Computed values

Formula	System	Functional	Remark	¹⁷O QCC (C_Q) [MHz]	η (EFG)
amorphous In-Ga-Zn-O (In:Ga:Zn = 1:1:2)	O atom (neighbours Ga at 1.81 Å (which has 4 O), Zn at 2.04 Å (4 O), Zn at 2.14 Å (4 O), In at 2.15 Å (6 O); 2.49 Å from the defect) at interstitial H (charge -1; as H on metal; nearest metals Zn at 1.7 Å, Zn at 1.7 Å, Ga at 2.5 Å, Zn at 3.0 Å and Ga at 3.2 Å)	DFT (r2SCAN)	such values missed their lab check; a learned potential made the glass; usually not the lowest form at this charge; the sign means little, as η is near 1	-3.98	0.99